Within Stillinger-Weber (force field), trigonal Hg₄Zn₄S₇Se (P3m1, #156) (under uniaxial strain of -3% in the [0001] direction) is found to have a lowest zone-center optical phonon frequency (negative if imaginary) of 25.69 cm^-1.

Within DFT-PBEsol, orthorhombic Ge₃Si₅ (Amm2, #38) ((001) in-plane biaxial strain of +4.5%, no out-of-plane cell relaxation) is found to have a lowest zone-center optical phonon frequency (negative if imaginary) of 78.77 cm^-1.

Within DFT-PBEsol, orthorhombic ZrSi₃O₈ (Cmmm, #65) (constrained to the GeSi₃O₈ lattice) is found to have a lowest zone-center optical phonon frequency (negative if imaginary) of -120.9 cm^-1.

ε-CoSi (+0.8% (111) biaxial strain) was studied in DFT-PBEsol, where its lowest zone-center optical phonon frequency (negative if imaginary) equals 196.4 cm^-1.

monoclinic InGa₂N₂As (Cm, #8) was studied in PET-MAD-S 1.6 (machine-learned potential), where its lowest zone-center optical phonon frequency (negative if imaginary) equals 96.93 cm^-1.

sphalerite ZnTe (-1.2% (001) biaxial strain) was studied in revPBE+D3(BJ), where its lowest zone-center optical phonon frequency (negative if imaginary) equals 193.1 cm^-1.

rhombohedral SnIn₂GeO₆ (R3, #146) was studied in SevenNet-l3i5 (machine-learned potential), where its lowest zone-center optical phonon frequency (negative if imaginary) equals 91.81 cm^-1.

cubic Laves phase LaAl₂ was studied in DFT-PBEsol, where its lowest zone-center optical phonon frequency (negative if imaginary) equals 105.3 cm^-1.

wurtzite ZnS (P6₃mc, #186) was studied in Stillinger-Weber (force field), where its lowest zone-center optical phonon frequency (negative if imaginary) equals 84.91 cm^-1.

fluorite-type Al₂Cu (Fm-3m, #225) (P = 20 GPa) was studied in DFT-PBE, where its lowest zone-center optical phonon frequency (negative if imaginary) equals 329.1 cm^-1.

Cu2GaAl2 (P3m1) was studied in PET-OMat-S (machine-learned potential), where its lowest zone-center optical phonon frequency (negative if imaginary) equals 98.48 cm^-1.

Within DFT-PBEsol, AuCu3-type LaPd₃ (-3% (001) biaxial strain) is found to have a lowest zone-center optical phonon frequency (negative if imaginary) of 97.32 cm^-1.

Within PET-OMAD-S (machine-learned potential), orthorhombic FeSeS (Pmn2₁, #31) is found to have a lowest zone-center optical phonon frequency (negative if imaginary) of 157.6 cm^-1.

Within DFT-PBEsol, trigonal MgSnN₂ (P3m1, #156) (constrained to the MgGeN₂ lattice) is found to have a lowest zone-center optical phonon frequency (negative if imaginary) of 83.59 cm^-1.

Within PET-OMAD-S (machine-learned potential), Sc3Ge2Cl (P-3m1) is found to have a lowest zone-center optical phonon frequency (negative if imaginary) of 87.02 cm^-1.

Within PET-OMat-S (machine-learned potential), tetragonal PbFe₂SnO₆ (P4/mmm, #123) is found to have a lowest zone-center optical phonon frequency (negative if imaginary) of -151.0 cm^-1.

Within MACE-MPA-0 (machine-learned potential), Ge2ZrSnO6 (P4/mmm) is found to have a lowest zone-center optical phonon frequency (negative if imaginary) of -261.2 cm^-1.

monoclinic CrFeB₈ (P2/m, #10) was studied in MACE-MPA-0 (machine-learned potential), where its lowest zone-center optical phonon frequency (negative if imaginary) equals 226.9 cm^-1.

Within GFN1-xTB (tight binding), an isolated sheet of WSe₂ (strained +2% along both in-plane axes) is found to have a lowest zone-center optical phonon frequency (negative if imaginary) of 176.7 cm^-1.

Within DFT (LDA), an isolated sheet of ZrCl (strained +1.6% along both in-plane axes) is found to have a lowest zone-center optical phonon frequency (negative if imaginary) of 86.74 cm^-1.

cubic Sn₃Si₅ (P-43m, #215) was studied in DFT-PBE, where its lowest zone-center optical phonon frequency (negative if imaginary) equals 69.12 cm^-1.

tetragonal WNi (P4/mmm, #123) was studied in DFT-PBEsol, where its lowest zone-center optical phonon frequency (negative if imaginary) equals 174.3 cm^-1.

orthorhombic GeSiO₄ (Cmmm, #65) (-0.75% (001) biaxial strain) was studied in rigid-ion Morse (force field), where its lowest zone-center optical phonon frequency (negative if imaginary) equals 179.2 cm^-1.

tetragonal SnGe₃ (P-4m2, #115) (+1% (100) biaxial strain) was studied in DFT (LDA), where its lowest zone-center optical phonon frequency (negative if imaginary) equals 66.14 cm^-1.

Within optB88-vdW, hexagonal WMoS₄ (P-6m2, #187) (+0.75% (0001) biaxial strain) is found to have a lowest zone-center optical phonon frequency (negative if imaginary) of 30.17 cm^-1.

PbTiO3 (Amm2) was studied in SevenNet-0 (machine-learned potential), where its lowest zone-center optical phonon frequency (negative if imaginary) equals 53.51 cm^-1.

perovskite BaSnO₃ (under uniaxial strain of +0.75% in the [110] direction) was studied in rigid-ion Morse (force field), where its lowest zone-center optical phonon frequency (negative if imaginary) equals 137.4 cm^-1.

Within PET-OMAD-S (machine-learned potential), rhombohedral Al₂O₃ (R3m, #160) is found to have a lowest zone-center optical phonon frequency (negative if imaginary) of 223.0 cm^-1.

cubic Rb₄TiSe₄ (P-43m, #215) was studied in PET-OMAD-S (machine-learned potential), where its lowest zone-center optical phonon frequency (negative if imaginary) equals 32.24 cm^-1.

cubic NiSi₂ (Fm-3m, #225) (uniaxial [001] strain of +2.4%, laterally clamped) was studied in MACE-MPA-0 (machine-learned potential), where its lowest zone-center optical phonon frequency (negative if imaginary) equals 244.8 cm^-1.

Al4AsSb3 (R3m) (+3% biaxial strain in the (0001) plane, other dimensions held) was studied in DFT-PBEsol, where its lowest zone-center optical phonon frequency (negative if imaginary) equals 43.54 cm^-1.

rhombohedral ZnSnN₂ (R3m, #160) was studied in PET-OMAD-S+D3(BJ) (machine-learned potential), where its lowest zone-center optical phonon frequency (negative if imaginary) equals 87.81 cm^-1.